Simulation summary

α-cristobalite SiO2(101) surface with 4.9 single silanol groups per nm², C atom (in C9H17N2Zr; bonded to 3 H and N; one of 4 alike) of the adsorbed product of the step O-H* + ZrCp(NMe2)3 → O-Zr(C5H5)(NMe2)2* + HNMe2, coverage = 0.61/nm2 / HSE06 ΔSCF on r2SCAN+rVV10 geometries (remark: not checked against measurements; the product may have lower forms) / shift in C 1s binding energy from that of C bonded to 3 H and N in tris(dimethylamido)cyclopentadienylzirconium vapour: 0.33 eV